First-principles data

At the r²SCAN level, K3Ag3SbAs (space group R3m) (at 1.5 GPa) shows an onset of strong absorption (10 per μm) of 1.894 eV, a reflectance at 589 nm of 36.94 %, a refractive index at 589 nm of 3.953, an extinction coefficient at 589 nm of 0.735, a refractive index at 193 nm of 1.053 and an extinction coefficient at 193 nm of 1.174.
At the BEEF-vdW level, LiMnBiO (space group Pmma) shows a net magnetic moment of 0.0 μB per atom.
At the rev-vdW-DF2 level, W2Ti2Se3Te5 (space group P3m1) shows a density of states within about 0.4 eV of the Fermi level of 0.442 states/eV per atom.
At the MACE-MPA-0+D3(BJ) (machine-learned potential) level, Cd3S2Te (space group Cm) (Cm order) shows an energy relative to the Imm2 order of 0.000 meV/atom.
According to MACE-MPA-0+D3(BJ) (machine-learned potential), ZnV2O6 (space group Amm2) has a shear modulus (Hill average) of 18.64 GPa, a Young's modulus (Hill average) of 50.97 GPa, a Poisson's ratio (Hill average) of 0.367, a longitudinal speed of sound in a polycrystal of 5.319 km/s, a transverse speed of sound in a polycrystal of 2.435 km/s and an elastic Debye temperature of 328.0 K.
At the HSE level, Pb4GeSe3Te2 (space group R-3m) (on the lattice of Pb4SnSe3Te2) shows a mean distance to the nearest neighbour of 3.099 Å and a mean distance from the Ge site to its 6 nearest neighbours of 2.959 Å.
At the r2SCAN-L level, Lu2SiSe (space group R-3m) shows a formation energy of -1.3 eV per atom.
At the r²SCAN level, Mg4SSe3 (space group Amm2) (+2.4% biaxial strain in the (001) plane) shows a calculated smallest direct gap of 3.182 eV.
According to PET-OMAD-S+D3(BJ) (machine-learned potential), GaSCl (space group Amm2) (remark: doubtful: it relaxed to a cell whose proportions differ from the given one's by over 8%) has a volume of 23 Å³ per atom.
According to PBEsol+DMFT, Co4PtCu intermetallic (space group P-6) has a largest lasting moment of a d shell in the paramagnet of 1.050 μB, a largest instantaneous moment of a d shell of 1.691 μB and a mass enhancement of the quasiparticles of 2.714.
According to r2SCAN-L, WCu3 intermetallic (space group Fm-3m) (-3.6% biaxial strain in the (001) plane) has a volume of 13 Å³ per atom.
At the PET-OMat-S (machine-learned potential) level, Mg3HgAu2 (space group P4/mmm) shows a volume of 19 Å³ per atom.